DFT results

Compound  System  Functional  Remark  Mean Bader charge of the Si bonded to it (before the kick) [e]
Si(111), with one H on each top Si atom, then modified (added HCl: 3.5 per nm²)  recoil ejection of Cl from the surface, kick along the outward normal to the Cl atom, which has 1 Cl-Si bond to the surface and is outermost, 1.15 nm² cell at 0 K  DFT-r2SCAN  Bader's method divides the host's own bonds unreliably  1.90